Computed values

crystal & space group & case & theory & quadrupole coupling eQVzz/h of ²⁷Al [MHz] & net spin on the atom (in its Voronoi cell) [electrons] \\
\hline
alpha-Al2O3 & R-3c & Ca on Al's site next to a vacancy of Al, charge -3, spin 1/2, about C1 symmetry, nucleus: Al with 6 O at 1.79 to 1.99 Å, 1.79 Å from the atom with the most spin & DD-PBE0 on HSE06 geometries & -6.66 & -0.002 \\
2H-AlN & - & (Ca_Al–Ga_Al) defect complex, charge +1, spin 1, about C1 symmetry, nucleus: Al with 4 N at 1.85 to 1.90 Å, 1.9 Å from the atom with the most spin & PBEsol on HSE06 geometries & 4.91 & -0.001 \\